DFT results

We ran r²SCAN with HSE06 band edges on Ba vacancy in BaTiO3 (Amm2) (remark: By its imaginary polar vibration the perfect crystal would distort at 0 K, and these numbers are for the undistorted form) and found that its N_unpaired (q = +2) is 0.00, its N_unpaired (q = +1) is 1, its N_unpaired (q = 0) is 0.00 and its N_unpaired (q = -2) is 0.00. We ran r²SCAN with HSE06 band edges on Te vacancy in OsTe2 (Pnnm) (remark: further charges may be stable) and found that its N_unpaired (q = 0) is 2 and its N_unpaired (q = -1) is 1.